At the HSE06@PBE level, the (010) surface of Cd2ZnTe3 in Imm2 (20.2 Å film) shows a theoretical smallest direct gap of 1.902 eV.

At the DFT (PBE) level, the SnPbSeTe (11-20) surface in #160 (6.6 Å film) shows a theoretical smallest direct gap of 0.583 eV.

According to hybrid DFT (HSE06), the HgCdSSe (11-20) surface in #160 (8.4 Å film) has a theoretical smallest direct gap of 1.928 eV.

At the HSE06@PBE level, the (100) surface plane of barium metatantalate (BaTa2O6) in #55 (6.1 Å film) shows a theoretical smallest direct gap of 5.317 eV. In experiments on bulk BaTa2O6 (tetragonal, P4/mbm), the band gap is 3.8 eV.